## gas-phase reaction Pt(PMe3)2 → Pt(PMe3) + PMe3
PBE0-D3(BJ) results
Pt-P bond distance to the departing ligand in the reactant complex: 2.228 angstrom
total Mayer-Wiberg bond order to the leaving ligand: 0.62
inverse compliance constant of the breaking bond: 206 N/m
q_Bader(leaving ligand) in the reactant: 0.27 e
ΔE_elec for dissociation into unrelaxed fragments: 247 kJ mol⁻¹

## perovskite modification of LaScO3, (111) film at -2% biaxial strain, space group P21/c
DD-PBE0 on r2SCAN+rVV10 geometries results
remark: not checked against measurements
computed bandgap: 6.03 eV

## ZrO2 (polar orthorhombic, Pca2_1) co-doped with Y on 3.12% and Ga on 3.12% of cation sites, with charge-compensating vacancies on 1.56% of the O sublattice, stress-free, one quasi-random Zr30YGaO63 cell, uniform polarization reversal through the tetragonal structure
r2SCAN meta-GGA results
remark: the same calculation in r2SCAN+rVV10 missed its lab check; real films switch at far lower fields
intrinsic switching field from the maximum slope of the energy path, forward: 5.8 MV/cm
intrinsic switching field from the maximum slope of the energy path, backward: 4.0 MV/cm

## gas-phase reaction ReO3(NEt2) → ReO3 + NEt2
a collision-limit estimate on CCSD(T)//PBE0-D3(BJ) results
remark: not checked against measurements
log10 of an upper bound on the high-pressure rate constant in s⁻¹ at 200 °C: -19.9
log10 of an upper bound on the high-pressure rate constant in s⁻¹ at 300 °C: -13.0
log10 of an upper bound on the high-pressure rate constant in s⁻¹ at 400 °C: -8.2

## pristine Mo(110), C atom (in C8H10O2Ru; bonded to 3 C and Ru; one of 2 alike) of reacted tricarbonyl(2,3-dimethylbutadiene)ruthenium (split into C8H10O2Ru (on Mo) and CO (on Mo)), coverage 0.89 per nm²
PBEsol ΔSCF on r2SCAN+rVV10 geometries results
remark: its lab check passed, but had no case like this; other products may be lower; a charge-transfer final state, so the main line may lie higher
binding energy Eb of the carbon 1s level with respect to the Fermi energy after calibration to one experimental line: 284.86 eV

## amorphous InZnO_x (In/Zn = 1/3), Zn atom (bonded to 4 O; 3.03 Å from the defect) at an O vacancy holding one H (charge +1; as H on metal; the missing O was bonded to 2 In and 2 Zn; nearest metals Zn at 1.8 Å, Zn at 2.3 Å, In at 2.5 Å, In at 2.6 Å and Zn at 2.8 Å)
r2SCAN meta-GGA results
remark: such values missed their lab check; a learned potential made the glass
C_Q(⁶⁷Zn): 20.9 MHz
quadrupole asymmetry parameter η: 0.30

## five-coordinate site of ScF3(100), ligand transfer F* + AlCl(CH3)2 → CH3* + AlFCl(CH3), which hands CH3 to a top Sc atom (originally bonded to 5 F), 1.62 nm² cell
rev-vdW-DF2//r2SCAN+rVV10 results
remark: not checked against measurements; the product has a lower form
reaction energy from the separated reactants to the separated products: 1.27 eV
product desorption energy: 2.57 eV

## RhSi (rhodium silicide) (#62), Si randomly substituted for Rh, 3.0 per 100 lattice sites, or 6% of the Rh sites, atoms at rest, averaged over directions
r2SCAN + Kubo-Greenwood on PBEsol geometries results
remark: not checked against measurements; may be somewhat high, as the method gives the perfect crystal a resistivity too; the host has few or slow carriers, so it may be off severalfold; a cell changed shape, which a film might not allow
residual electrical resistivity: 121 μΩ cm
specific residual resistivity of the defects ρ0/c: 40 μΩ cm per % of sites

## amorphous InGaZnO4 of low density (5.24 g/cm³), O atom (bonded to 2 In and 2 Zn; 3.77 Å from the defect) at interstitial H (charge -1; as a hydroxyl; nearest metals Ga at 2.4 Å, Zn at 2.5 Å, Ga at 3.1 Å, Ga at 3.6 Å and Zn at 3.6 Å)
HSE06 on r2SCAN geometries results
remark: such values missed their lab check; a learned potential made the glass; it may ionize in a larger cell; metals trap two of the electrons, and in HSE06 such forms are almost never as stable as charge +1; includes a lasting rearrangement of the glass; the sign means little, as η is near 1
NQCC C_Q for ¹⁷O: 2.49 MHz

## B4C (boron carbide) (#8), As(C), on the 2a site with 6 B neighbours at a mean 1.74 Å
HSE06 hybrid DFT results
remark: the host's gap may be too narrow; this method missed its lab check
ε(+/-) − Ev: 3.12 eV
Ec − ε(+/-): 0.68 eV

## the aqueous cleavage of the B-F bond of [B(OH)3-F]⁻ by OH⁻, 3 further explicit waters, etchant at 1 mol/L, dissociative path
LC-ωPBE-D3(BJ)/SMD//B3LYP-D4 results
remark: this method missed its lab check; continuum solvation is poor at so high a charge
reactant-complex free energy at 25 °C, referenced to the free reactants: 43.8 kJ mol⁻¹
Gibbs energy of the first transition state relative to the separated reactants (B-F breaks, 25 °C): 59.4 kJ/mol
free energy of the bond-cleaved intermediate (no replacement group bound) with respect to the isolated reactants at 25 °C: 27.9 kJ mol⁻¹
ΔG(TS2, B–O formation + H transfer) vs. separated reactants at 25 °C: 66.2 kJ mol⁻¹
ΔG of the product complex vs. separated reactants (25 °C): 5.3 kJ mol⁻¹

## Rh(C2H5)Cl2 + H → RhCl2 + C2H6 reaction with all species adsorbed on Al/Rh-terminated RhAl(110)
harmonic transition-state theory on RPBE//rev-vdW-DF2 results
lg(kf/s⁻¹) at 200 °C, site-normalised, unit coverages: 5.0
lg(kf/s⁻¹) at 300 °C, site-normalised, unit coverages: 6.5
lg(kf/s⁻¹) at 400 °C, site-normalised, unit coverages: 7.6
log10(k_rev/s⁻¹) at 300 °C, per site at unit coverages: 0.6

## TiSi2 (Fddd), H trapped at a vacancy of Ti, H next to 2 Si and 1 Ti
RPBE on rescaled r2SCAN geometries results
remark: not checked against measurements
binding energy of interstitial hydrogen to the vacancy excluding ZPE (positive for attraction): 0.25 eV
zero-point-corrected vacancy binding energy E_bind of interstitial H (ZPE from r2SCAN, positive when binding is favorable): 0.28 eV

## the aqueous cleavage of the Si-N bond of Si(NHSiH3)3-NH2 (a cluster model of silicon nitride) by H3PO4 with H3O⁺, 3 further explicit waters, etchant at 1 mol/L, its parts already together, associative path
LC-ωPBE-D3(BJ)/SMD//B3LYP-D4 results
remark: this method missed its lab check
reactant-complex free energy at 25 °C, referenced to the free reactants: -20.4 kJ mol⁻¹
free-energy difference at 25 °C (first intermediate, an adduct, minus separated reactants): -34.4 kJ mol⁻¹
G(TS2) − G(separated reactants) for H transfer at 25 °C: -37.4 kJ mol⁻¹
ΔG of the second intermediate vs. separated reactants (adduct, 25 °C): -61.4 kJ mol⁻¹
free energy of the third transition state (Si-N bond breaking) with respect to the isolated reactants at 25 °C: -42.1 kJ mol⁻¹
ΔG of the product complex vs. separated reactants (25 °C): -99.9 kJ mol⁻¹

## short-circuited metal-ferroelectric-metal capacitor with (001)-oriented Pca21 Hf0.5Zr0.5O2 and CoAl(110) electrodes, 8 cation planes thick, ordered alloy, CsCl-type CoAl strained to fit the film, abrupt single-domain model, polarization counted from cubic fluorite, planes counted from the interface that the polarization points away from
r2SCAN+rVV10 results
remark: not checked against measurements; the electrode is strained by up to 6.9%
LDOS at EF (cation plane 7): 0.0036 per eV per cation
LDOS at EF (cation plane 8): 0.061 per eV per cation

## the reaction SiHCl3* → SiCl3* + H* on Ni/Si-terminated NiSi(111) precovered with 2.6 Si per nm², 1.16 nm² cell
harmonic transition-state theory on optB88-vdW//rev-vdW-DF2 results
remark: the same calculation in rev-vdW-DF2 missed its lab check on clean surfaces' barriers; may be too fast, as any rise to the separated fragments isn't counted
log10 k_fwd (s⁻¹) at 200 °C: 6.7
log10 k_fwd (s⁻¹) at 300 °C: 7.6
log10 k_fwd (s⁻¹) at 400 °C: 8.2
log10 of the probability of reaction per surface impingement from the gas at 300 °C: -4.1